PET-OMat-S (machine-learned potential) gives CaCoSi (100) (P4/nmm) (t_film = 13.5 Å) a γ_surf of 1.1 J/m².
GGA-PBEsol predicts that Cu3Ni2Pt (010) (Cm) (t_film = 7.8 Å) has a γ_surf of 2.2 J/m².
r2SCAN+SOC predicts that Ba2O (100) (P4/nmm) (t_film = 5.1 Å) has a γ_surf of 0.3 J/m².
HSE06 hybrid DFT predicts that As3Ca2Pd6 (10-10) (P-62m) (t_film = 6.3 Å) (remark: doubtful: it includes the strain energy of another functional's geometry) has a γ_surf of 1.0 J/m².
SOGGA gives CN2Zr8 (001) (C2/m) (t_film = 14.6 Å) (remark: doubtful: it includes the strain energy of another functional's geometry) a γ_surf of 1.7 J/m².
HSE06 hybrid DFT gives AsBiNa6 (11-20) (P-6m2) (t_film = 7.9 Å) a γ_surf of 0.4 J/m².
optB86b-vdW gives the (100) surface of Pb3SSeTe (C2/m) (13.0 Å film) (remark: doubtful: it includes the strain energy of another functional's geometry) a γ_surf of 0.5 J/m².
r2SCAN meta-GGA predicts that ordered LiBr0.5I0.5 (110) (I-42d) (t_film = 4.3 Å) has a γ_surf of 0.2 J/m².
r2SCAN meta-GGA predicts that Rh2Ta (001) (Pnma) (t_film = 8.2 Å) has a γ_surf of 2.4 J/m².
PET-MAD-S 1.6 (machine-learned potential) gives Al4BaPt4 (100) (I4/m) (t_film = 8.7 Å) a γ_surf of 1.4 J/m².
MACE-MPA-0+D3(BJ) (machine-learned potential) gives F2Hg (110) (Fm-3m) (t_film = 15.7 Å) a γ_surf of 0.6 J/m².
MS-PBEl predicts that the (110) surface of Ag3Cu2 (P4mm) (8.1 Å film) (remark: doubtful: it includes the strain energy of another functional's geometry) has a γ_surf of 1.1 J/m².
r2SCAN+D3(BJ)-ATM+SOC gives AgHfZr (100) (I4mm) (t_film = 8.0 Å) (remark: doubtful: it includes the strain energy of another functional's geometry) a γ_surf of 2.2 J/m².
DFT-LDA predicts that AlCoCuNi (110) (F-43m) (t_film = 7.9 Å) (remark: doubtful: it includes the strain energy of another functional's geometry) has a γ_surf of 2.4 J/m².
WC predicts that the (100) surface of TaV5C4 (C2/m) (18.4 Å film) (remark: doubtful: it includes the strain energy of another functional's geometry) has a γ_surf of 2.7 J/m².
HSE06 hybrid DFT gives the (010) surface of LiMnF4 (P21/c) (7.0 Å film) a γ_surf of 0.3 J/m².